- WSb2S [C2/m], (010) facet, 6.4 Å thick film: PBEsol surface formation energy 1.0 J/m2
- ordered W0.5Mo0.5S1.5Te0.5 [Pm], neutral Te-on-Mo antisite defect (Te(Mo)) (next to 5 S and 1 Te), pure-element reservoirs, 24-atom supercell: r2SCAN (remark: doubtful: it includes the strain energy of another functional's geometry) defect formation energy 6.4 eV
- CaAu2GaAl [I-4m2]: PBEsol density of electronic states g(E) within roughly 0.2 eV on either side of the Fermi level 0.464 states/eV per atom, G_Hill 16.62 GPa, Young's modulus (Voigt–Reuss–Hill average) 46.81 GPa, second-order elastic constant C11 85.01 GPa, second-order elastic constant C12 77.78 GPa, second-order elastic constant C13 83.75 GPa
- BeTl2SiTe4 [I-42m], (100) facet, 12.5 Å thick film: HSE06 surface formation energy 0.1 J/m2
- W7MoN8 [P2], neutral W vacancy (site 4 of 4), 32-atom cell, from the pure elements: r2SCAN defect formation energy -2.8 eV
- LaYSc2Pt4 [P4/mmm]: r2SCAN mean atomic volume 20 Å³/atom
- anti-ThCr2Si2-type La2BiO2, Ca on the Bi site (Ca(Bi)), 1/5 substitution: vdW-DF density of electronic states g(E) within roughly 0.4 eV on either side of the Fermi level 0.115 states/eV per atom
- Mn3Ga4 [R-3m], (10-11) facet, 10.6 Å thick film: r2SCAN+rVV10 WF 4.3 eV
- Mn2Cr3GaS8 [R-3m], neutral Cr-on-Mn antisite defect (Cr(Mn)), 28-atom supercell: r2SCAN total magnetic moment per cell 1 μ_B, maximum spin magnetic moment on a single atom 4.191 μ_B
- Hf5Fe4Zn [P4/mmm]: PET-OMat-S (machine-learned potential) incompressibility 144 GPa
- SrCu2Se2 [P-3m1], (11-20) facet, 4.1 Å thick film: HISS valence band maximum below the vacuum level 4.7 eV
- Ruddlesden-Popper Sr3Fe2O6 [I4/mmm], (101) facet, 3.7 Å thick film: HSE06 (remark: not the ground state; doubtful: this k-mesh is coarse for a metal) valence band maximum below the vacuum level 5.4 eV
- Pt4Se7Te [P3m1], As substituting for Se (site 1 of 7), 1 in 21: LDA density of electronic states g(E) within roughly 0.4 eV on either side of the Fermi level 0.285 states/eV per atom
- ordered Cs0.5Rb0.5MnBr3 [P-6m2]: r2SCAN+SOC (remark: not the ground state) magnetic moment per atom 1.0 μB per atom
- cubic BaZrO3 [Pm-3m], Gd on the Ba site (Gd(Ba)), doped with 25% gadolinium: HSE06 calculated max. energy gap near E_F 4.764 eV, calculated energy of the lowest unoccupied state relative to the highest occupied state 0.000 eV [experiment: undoped BaZrO3 (cubic perovskite, Pm-3m): band gap 5.3 eV]
- Hf4ZrRh [P4/mmm]: PET-OMat-S (machine-learned potential) mean atomic volume 21 Å³/atom
- Ni4Cu4Zn [I4/mmm]: PBEsol lowest zone-centre optic mode frequency (negative when imaginary) 157.2 1/cm
- ordered Sn0.25Si0.75AsS [P1]: vdW-DF2 formation energy from the elements -0.3 eV per atom
- CaFe2SiP [I4mm]: HSEsol density of electronic states g(E) within roughly 0.4 eV on either side of the Fermi level 0.491 states/eV per atom
- BiPTe [Pnma]: HSE06 calculated band-gap energy 0.0 eV
- P4N6O [Pnnm], (010) facet, 10.3 Å thick film: HSE06 valence band maximum below the vacuum level 7.4 eV
- Cd3Zn4O7 [R3m], neutral vacant Cd site (Va(Cd)) (site 2 of 3), pure-element reservoirs, 42-atom supercell: GAM (remark: doubtful: it includes the strain energy of another functional's geometry) defect formation energy 4.2 eV
- Pt2AgZn2 [P4/mbm]: PET-OMat-S (machine-learned potential) mean atomic volume 16 Å³/atom
- Y2Cu3InGa4 [P-4m2], neutral Cu self-interstitial (Cu(i)), pure-element reservoirs, 30-atom supercell: r2SCAN defect formation energy 1.4 eV
- ScIn3S6 [P21/m], (010) facet, 5.7 Å thick film: HSE06 calculated direct band gap 2.078 eV
- Lu3InO6 [R-3]: r2SCAN electron effective mass m* 0.39 m₀
- Al2AsSb [Pmc21]: r2SCAN+D3(BJ) (remark: doubtful: it includes the strain energy of another functional's geometry) formation energy from the elements -0.4 eV per atom
- Zr6RuIn [R-3]: PBEsol formation energy from the elements -0.2 eV per atom
- BaCu2Se2 [Pnma], (001) surface, 10.6 Å film: PBEsol valence band maximum below the vacuum level 3.0 eV
- Zn2SiO4 [I-42m], (101) facet, 8.1 Å thick film: BEEF-vdW valence band maximum below the vacuum level 7.3 eV
- BaSrCaTaO6 [Cm]: PBEsol calculated band-gap energy 0.0 eV
- Pt4NiAg [P4/mmm], (110) surface, 5.8 Å film: HSE06 (remark: doubtful) WF 5.1 eV